Calculated properties

Cs₂Ca₂H₂Cl₃F (Cmme, #67) by r²SCAN+SOC -> relative energy vs. Fmmm ordering -2.646 meV atom⁻¹
SrCa₃Ir₂Ag₂N₂ (Pmma, #51) by OFR2 (remark: doubtful: it includes the strain energy of another functional's geometry) -> relative energy vs. Fmmm ordering -5.721 meV atom⁻¹
K₂TeI₂Br₂ (Amm2, #38) by HSE06 -> relative energy vs. Fmmm ordering 10.39 meV atom⁻¹
W₂Ru₂Cu₃Ni (Pmmm, #47) by r²SCAN+rVV10 (remark: doubtful: it includes the strain energy of another functional's geometry) -> relative energy vs. Fmmm ordering -2.474 meV atom⁻¹
In2Au4SbBi (Cmme) by r2SCAN (remark: doubtful: it includes the strain energy of another functional's geometry) -> relative energy vs. Fmmm ordering 9.178 meV atom⁻¹